{"compound": "OsSi₂", "space_group": "C2/m", "method": "r2SCAN", "density [g/cm³]": 9.65, "decomposition energy ΔE_d (compound minus competing phases) [meV/atom]": 72, "E_coh per atom [eV atom⁻¹]": 6.23, "electronic density of states at the Fermi level N(E_F) [per eV per atom]": 0.09, "measured": "OsSi2 (orthorhombic, Cmce): density 9.66 g/cm³ (X-ray density, X-ray diffraction)"}
{"compound": "BaNb₆O₁₆", "space_group": "Amm2", "method": "r2SCAN", "density [g/cm³]": 5.20, "E_coh per atom [eV atom⁻¹]": 6.70}
{"compound": "K₂Na₂ZnSb₂", "space_group": "R3̄m", "method": "r2SCAN+rVV10", "density [g/cm³]": 2.86, "decomposition energy ΔE_d (compound minus competing phases) [meV/atom]": 81, "E_coh per atom [eV atom⁻¹]": 2.10}
{"compound": "RbAg₂PS₄", "space_group": "I4̄2m", "method": "r2SCAN+rVV10", "density [g/cm³]": 4.20, "decomposition energy ΔE_d (compound minus competing phases) [meV/atom]": -15, "E_coh per atom [eV atom⁻¹]": 3.47}
{"compound": "YScSb2", "space_group": "R-3m", "method": "r2SCAN", "density [g/cm³]": 5.67, "decomposition energy ΔE_d (compound minus competing phases) [meV/atom]": 10, "E_coh per atom [eV atom⁻¹]": 4.56, "electronic density of states at the Fermi level N(E_F) [per eV per atom]": 0.13}
{"compound": "K₄BaP₂Se", "space_group": "I4/mcm", "method": "r2SCAN+rVV10", "density [g/cm³]": 2.92, "decomposition energy ΔE_d (compound minus competing phases) [meV/atom]": 62, "E_coh per atom [eV atom⁻¹]": 2.87}
{"compound": "LiCaYN₂", "space_group": "P3m1", "method": "r2SCAN+rVV10", "density [g/cm³]": 3.77, "decomposition energy ΔE_d (compound minus competing phases) [meV/atom]": 82, "E_coh per atom [eV atom⁻¹]": 4.77}
{"compound": "Cs₃InSe₃", "space_group": "P6₃/m", "method": "r2SCAN", "density [g/cm³]": 3.64, "decomposition energy ΔE_d (compound minus competing phases) [meV/atom]": 82, "E_coh per atom [eV atom⁻¹]": 2.93}
{"compound": "Rh₆BiSbAs₃", "space_group": "P6̄m2", "method": "r2SCAN", "density [g/cm³]": 10.80, "decomposition energy ΔE_d (compound minus competing phases) [meV/atom]": 78, "E_coh per atom [eV atom⁻¹]": 4.61, "electronic density of states at the Fermi level N(E_F) [per eV per atom]": 0.39}
{"compound": "Li₂ZrN₂", "space_group": "P3̄m1", "method": "r2SCAN", "density [g/cm³]": 4.37, "E_coh per atom [eV atom⁻¹]": 4.99}
{"compound": "LaBiSb₂O₈", "space_group": "C2", "method": "r2SCAN", "density [g/cm³]": 7.54, "decomposition energy ΔE_d (compound minus competing phases) [meV/atom]": 15, "E_coh per atom [eV atom⁻¹]": 4.87}
{"compound": "Be₇SiN₆", "space_group": "Pmn2₁", "method": "PBEsol", "density [g/cm³]": 2.88}
{"compound": "Ba₇Mg", "space_group": "P4/mmm", "method": "r2SCAN", "density [g/cm³]": 3.33, "E_coh per atom [eV atom⁻¹]": 2.02, "electronic density of states at the Fermi level N(E_F) [per eV per atom]": 0.83}
{"compound": "Cs3PdF5", "space_group": "Cmcm", "method": "r2SCAN+rVV10", "density [g/cm³]": 4.70, "E_coh per atom [eV atom⁻¹]": 3.74}
{"compound": "Tl₈B₂Se₆BrCl", "space_group": "P1", "method": "r2SCAN", "density [g/cm³]": 6.95, "decomposition energy ΔE_d (compound minus competing phases) [meV/atom]": 26, "E_coh per atom [eV atom⁻¹]": 3.13}
{"compound": "ThPaAl₄", "space_group": "F4̄3m", "method": "r2SCAN", "density [g/cm³]": 7.71, "decomposition energy ΔE_d (compound minus competing phases) [meV/atom]": 66, "E_coh per atom [eV atom⁻¹]": 4.80, "electronic density of states at the Fermi level N(E_F) [per eV per atom]": 0.99}
{"compound": "Tl3SbS3", "space_group": "R3m", "method": "r2SCAN+rVV10", "density [g/cm³]": 7.06, "decomposition energy ΔE_d (compound minus competing phases) [meV/atom]": 55, "E_coh per atom [eV atom⁻¹]": 3.10}
{"compound": "NaAgTa₂O₆", "space_group": "R3", "method": "r2SCAN", "density [g/cm³]": 8.15, "decomposition energy ΔE_d (compound minus competing phases) [meV/atom]": 5, "E_coh per atom [eV atom⁻¹]": 6.25}
{"compound": "Li₁₃Sn₅", "space_group": "P3̄m1", "method": "r2SCAN", "density [g/cm³]": 3.51, "decomposition energy ΔE_d (compound minus competing phases) [meV/atom]": -1, "E_coh per atom [eV atom⁻¹]": 2.48, "electronic density of states at the Fermi level N(E_F) [per eV per atom]": 0.17, "measured": "density 3.46 g/cm³"}
{"compound": "CsCuThSe₃", "space_group": "Cmcm", "method": "r2SCAN+rVV10", "density [g/cm³]": 6.11, "decomposition energy ΔE_d (compound minus competing phases) [meV/atom]": -73, "E_coh per atom [eV atom⁻¹]": 4.79}
{"compound": "CsBiTi2O6", "space_group": "P4/mmm", "method": "r2SCAN+rVV10", "density [g/cm³]": 5.63, "decomposition energy ΔE_d (compound minus competing phases) [meV/atom]": 58, "E_coh per atom [eV atom⁻¹]": 5.68}
{"compound": "Na₂PtS₂", "space_group": "Cmc2₁", "method": "r2SCAN", "density [g/cm³]": 5.07, "decomposition energy ΔE_d (compound minus competing phases) [meV/atom]": -30, "E_coh per atom [eV atom⁻¹]": 3.78}
{"compound": "NaMnBeGe₂", "space_group": "P4/nmm", "method": "r2SCAN", "density [g/cm³]": 4.52, "E_coh per atom [eV atom⁻¹]": 3.21, "electronic density of states at the Fermi level N(E_F) [per eV per atom]": 0.198}
{"compound": "pyrostilpnite (Ag₃SbS₃)", "method": "r2SCAN", "density [g/cm³]": 5.78, "decomposition energy ΔE_d (compound minus competing phases) [meV/atom]": -13, "E_coh per atom [eV atom⁻¹]": 3.08, "measured": "density 5.97 g/cm³ (pyrostilpnite, X-ray cell)"}